First-principles data

According to rev-vdW-DF2, MnRh3Ga2 (P-3m1) (spins up-down-up-down) (remark: doubtful) has an energy difference ΔE with respect to the FM-initialised solution of 20.91 meV per Mn atom.
According to r²SCAN+D3(BJ), tetragonal SiSe2 (I4/mcm, no. 140) has a hole conductivity effective mass (directional harmonic mean) of 1.488 m_e.
At the PET-OMat-S (machine-learned potential) level, tetragonal Ir8Ge (I4/mmm, no. 139) (+1% biaxial strain in the (110) plane) shows an elastic strain energy of 2.291 meV/atom and a mean biaxial stress (tension positive) of 2.521 GPa.
According to LDA+U, monoclinic Cs2UO2Cl4 (C2/m, no. 12) (+2.25% biaxial strain in the (001) plane) (remark: doubtful) has a CBM effective mass of 8.20 m_e.
According to HSE06+BSE, argyrodite Li6PO5Br (+1% biaxial strain in the (001) plane) has a binding energy E_bind of the lowest momentum-direct exciton of 0.850 eV, a lowest bright exciton energy of 6.159 eV and a refractive index at 589 nm including excitonic effects of 1.773.
At the LDA level, tetragonal ScMnGa (P4/nmm, no. 129) shows a bulk elastic modulus of 98 GPa.
At the GGA-PBEsol level, tetragonal In3Sb2As (I4/mmm, no. 139) (+1.6% uniaxial strain along [110], other dimensions held) shows a calculated energy band gap of 0.00 eV.
According to HSEsol, orthorhombic Ag2Cu7 (Immm, no. 71) has a calculated energy band gap of 0.00 eV.